Simulation summary

Compound; Space group; System; Method; Remark; Net p spin on the atom (in its PAW sphere) [electrons]
o-HfO2; #29; silicon–silicon defect pair (Si_Hf–Si_Hf), charge +1, spin 1/2, about C1 symmetry, nucleus: O with 1 Si at 1.81 Å and 2 Hf at 2.32 to 2.65 Å, with the most spin; DFT-HSE06; "a lower, rearranged state exists; the electron may be partly the host's own"; 0.609
alpha-Al2O3; -; fluorine–calcium defect pair (F_O–Ca_Al), charge +1, spin 1/2, about C1 symmetry, nucleus: O with 4 Al at 1.87 to 2.17 Å and 1 O at 2.12 Å, with the most spin; DFT-HSE06; -; 0.418
cubic Y2O3; Ia-3; Zr on Y's site, charge 0, spin 1/2, on the Y site with 6 O at a mean 2.28 Å, about C3 symmetry, nucleus: O with 4 Y at 2.24 to 2.31 Å, 4.09 Å from the atom with the most spin, mean of 3 alike; DFT-HSE06; -; 0.007
rutile SnO2; -; zinc–nitrogen defect pair (Zn_Sn–N_O), charge +2, spin 1/2, about C1 symmetry, nucleus: O with 1 N at 1.35 Å and 2 Sn at 2.14 to 2.30 Å, 1.35 Å from the atom with the most spin; DFT-HSE06; -; 0.141
monoclinic Ga2O3; -; zinc–sulfur defect pair (Zn_Ga–S_O), charge 0, spin 1/2, on the Ga site with 4 O at a mean 1.84 Å and the O site with 3 Ga at a mean 1.91 Å, about Cs symmetry, nucleus: O with 3 Ga at 1.84 to 1.95 Å, 2.89 Å from the atom with the most spin, mean of 2 alike; DFT-HSE06; this charge is never the stable one; 0.035
rutile TiO2; -; rhodium substitutional on titanium (Rh_Ti), charge +1, spin 1, about Cs symmetry, nucleus: O with 1 Rh at 1.82 Å and 2 Ti at 2.15 to 2.16 Å, 1.82 Å from the atom with the most spin; DFT-HSE06; -; 0.349
hafnon (HfSiO4); -; phosphorus–fluorine defect pair (P_Si–F_O), charge +1, spin 1/2, about Cs symmetry, nucleus: O with 1 P at 1.54 Å and 2 Hf at 2.20 to 2.41 Å, 1.54 Å from the atom with the most spin, mean of 2 alike; DFT-HSE06; this charge is never the stable one; 0.072
cubic In2O3; -; oxygen–zirconium defect pair (O_i–Zr_In), charge 0, spin 1/2, on the In site with 6 O at a mean 2.19 Å, about C1 symmetry, nucleus: O with 1 Zr at 2.08 Å, 1 O at 2.09 Å and 2 In at 2.09 to 2.19 Å, 2.09 Å from the atom with the most spin; DFT-HSE06; this charge is never the stable one; 0.343
HfZrO4; #7; tantalum–carbon defect pair (Ta_Hf–C_O), polar orthorhombic phase, Hf and Zr in alternate (001) planes, charge 0, spin 1/2, on the O site with 2 Hf and 1 Zr at a mean 2.11 Å, about C1 symmetry, nucleus: O with 1 Hf at 2.05 Å, 1 Ta at 2.11 Å and 1 Zr at 2.19 Å, 2.69 Å from the atom with the most spin; DFT-HSE06; this charge is never the stable one; 0.031
h-BN; -; carbon–beryllium defect pair (C_N–Be_B), at the measured lattice, charge 0, spin 1, about C2v symmetry, nucleus: N with 2 B at 1.41 to 1.42 Å and 1 Be at 1.51 Å, 2.75 Å from the atom with the most spin, mean of 2 alike; DFT-HSE06; the ground state is unsure; 0.033
wurtzite AlN; P63mc; Li on Al's site next to O on N's site, charge 0, spin 1/2, about Cs symmetry, nucleus: N with 4 Al at 1.88 to 1.89 Å, 2.9 Å from the atom with the most spin; DFT-HSE06; -; 0.032
MgO; -; iron substitutional on magnesium (Fe_Mg), charge +1, spin 5/2, about Oh symmetry, nucleus: O with 1 Fe at 2.05 Å and 5 Mg at 2.12 to 2.18 Å, 2.05 Å from the atom with the most spin, mean of 6 alike; DFT-HSE06; -; 0.093
GaN; -; molybdenum substitutional on gallium (Mo_Ga), charge +1, spin 1, about C3v symmetry, nucleus: N with 3 Ga at 1.98 Å and 1 Mo at 2.02 Å, 2.02 Å from the atom with the most spin; DFT-HSE06; -; 0.017
tetragonal SrTiO3; #140; mercury substitutional on titanium (Hg_Ti), charge -1, spin 1/2, about C1 symmetry, nucleus: O with 1 Ti at 1.87 Å, 1 Hg at 2.12 Å and 3 Sr at 2.54 to 3.04 Å, 2.12 Å from the atom with the most spin, mean of 2 alike; DFT-HSE06; "this charge is never the stable one; some of the distortion may be the host's own"; 0.130
hexagonal La2O3; P-3m1; Sb on La's site, charge +1, spin 1/2, about C3v symmetry, nucleus: O with 5 La at 2.44 to 2.82 Å, 3.21 Å from the atom with the most spin, mean of 3 alike; DFT-HSE06; this charge is never the stable one; 0.020
α-quartz GeO2; #152; vacancy–fluorine defect pair (v_O–F_O), charge 0, spin 1/2, about C1 symmetry, nucleus: O with 2 Ge at 1.73 to 1.78 Å, 1.78 Å from the atom with the most spin, the lower in isotropic coupling's size of 2 such; DFT-HSE06; this charge is never the stable one; 0.037